K3P (P63/mmc, hexagonal) by DD-r2SCANH => lowest direct band-to-band transition energy minus band gap in DD-r2SCANH 0.07 eV
NaH2PO4 (Fdd2) by DD-r2SCANH => lowest direct band-to-band transition energy minus band gap in DD-r2SCANH 0.00 eV
Au4Br3Cl (Cmm2, orthorhombic) by DD-r2SCANH with spin-orbit coupling => lowest direct band-to-band transition energy minus band gap in DD-r2SCANH 0.00 eV
KPb3(B3O6)(SO4)2 (P3, trigonal) by DD-r2SCANH with spin-orbit coupling => lowest direct band-to-band transition energy minus band gap in DD-r2SCANH 0.29 eV
LuScF6 (Fm-3m, cubic) by DD-r2SCANH with spin-orbit coupling => lowest direct band-to-band transition energy minus band gap in DD-r2SCANH 0.00 eV
BeP2O6 (C2/c, monoclinic) by DD-r2SCANH => lowest direct band-to-band transition energy minus band gap in DD-r2SCANH 0.00 eV
CaMgSiO4 (P-1, triclinic) by DD-r2SCANH => lowest direct band-to-band transition energy minus band gap in DD-r2SCANH 0.05 eV
Zn2SiO4-I by DD-r2SCANH with spin-orbit coupling => lowest direct band-to-band transition energy minus band gap in DD-r2SCANH 0.00 eV
Be2(CO3)F2 (Pba2, orthorhombic) by DD-r2SCANH => lowest direct band-to-band transition energy minus band gap in DD-r2SCANH 0.24 eV
GaSeBr (P21/c, monoclinic) by DD-r2SCANH with spin-orbit coupling => lowest direct band-to-band transition energy minus band gap in DD-r2SCANH 0.00 eV
CsCaCl3 (R-3c) by DD-r2SCANH with spin-orbit coupling => lowest direct band-to-band transition energy minus band gap in DD-r2SCANH 0.00 eV
Rb2KAlF6 (Fm-3m, cubic) by DD-r2SCANH with spin-orbit coupling => lowest direct band-to-band transition energy minus band gap in DD-r2SCANH 0.00 eV
Cu2ZnSiSe4 (Pmn21, orthorhombic) by DD-r2SCANH with spin-orbit coupling => lowest direct band-to-band transition energy minus band gap in DD-r2SCANH 0.00 eV
Na3Si5B3O16 (P21, monoclinic) by DD-r2SCANH => lowest direct band-to-band transition energy minus band gap in DD-r2SCANH 0.00 eV
Li3NbO4 (Pmn21, orthorhombic) by DD-r2SCANH with spin-orbit coupling => lowest direct band-to-band transition energy minus band gap in DD-r2SCANH 0.19 eV
Lu2Ti2O5Se2 (I4/mmm) by DD-r2SCANH with spin-orbit coupling => lowest direct band-to-band transition energy minus band gap in DD-r2SCANH 0.00 eV